WN (space group I4/mmm, #139) by TPSS → near-Fermi-level density of states (DOS, window half-width ≈ 0.2 eV) 0.388 states/eV per atom, average Fermi velocity 3.627 10⁵ m/s
NiHI (space group P63/mmc, #194) by r²SCAN (remark: doubtful) → near-Fermi-level density of states (DOS, window half-width ≈ 0.2 eV) 0.432 states/eV per atom
Ga4B3Sb7 (space group R3m, #160) by PET-OMat-S (machine-learned potential) → bulk elastic modulus 58 GPa
TaW2TiSe8 (space group Pmm2, #25) by LDA (remark: doubtful: it includes the strain energy of another functional's geometry) → formation energy from the elements -0.73 eV per atom
perovskite KMgF3 (space group Pm-3m, #221) by SevenNet-l3i5 (machine-learned potential) → formation energy from the elements -3.33 eV per atom
Li2BaTa2O7 (space group I4/mmm, #139), using the Li2SrTa2O7 cell parameters by PBEsol → lowest ω_opt(Γ) (< 0 if imaginary) 79.57 1/cm, average high-frequency dielectric constant 4.846, directionally averaged long-wavelength refractive index 2.201, refractive index difference ne − no -0.121
CsPbClBr2 (space group P4/mmm, #123) by r²SCAN → average electron effective mass 0.24 m₀
C54 TiGe2, strained +3% in shear between [001] and [010] by LDA → near-Fermi-level density of states (DOS, window half-width ≈ 0.2 eV) 0.358 states/eV per atom
InI3 (space group P21/c, #14) by rev-vdW-DF2 → volume per atom 43.5 Å3/atom
Fe2CoNi (space group P2/m, #10) by r²SCAN → near-Fermi-level density of states (DOS, window half-width ≈ 0.2 eV) 0.712 states/eV per atom, average Fermi velocity 3.651 10⁵ m/s, DOS spin polarization near EF -61.87 %, highest spin magnetic moment among all atomic sites 2.863 μB
Fe2VO5 (space group Cmcm, #63) by PBE+U → formation energy from the elements -1.96 eV per atom
TmLa (space group P-6m2, #187) by PBE → volume per atom 36.0 Å3/atom
Mn2IrCo (space group C2/m), at 7.5 GPa by LDA (remark: not the ground state) → near-Fermi-level density of states (DOS, window half-width ≈ 0.2 eV) 1.525 states/eV per atom, average Fermi velocity 2.833 10⁵ m/s, highest spin magnetic moment among all atomic sites 0.000 μB
Sr3NbZr2O9 (space group P4/mmm, #123) by PBEsol → volume per atom 13.7 Å3/atom
CsGaCuAs2 (space group P-4m2, #115) by LDA → volume per atom 26.0 Å3/atom
VAsCl (space group Amm2), -1.6% uniaxial strain along [001] by PBE+D3(BJ) → volume per atom 17.6 Å3/atom